DFT results

Task: estimate the r²SCAN result for a B interstitial in ilmenite-type LiNbO3 in R-3, #148.
Answer: lattice volume expansion due to a single boron interstitial 3.0 Å^3 and change in total magnetization of the cell upon insertion of one B atom 1 μ_B

Q: What does r²SCAN give for a B interstitial in Ni13Pt2 in P-1, #2?
A: The lattice volume expansion due to a single boron interstitial is 0.2 Å^3 and the change in total magnetization of the cell upon insertion of one B atom is -1.29 μ_B.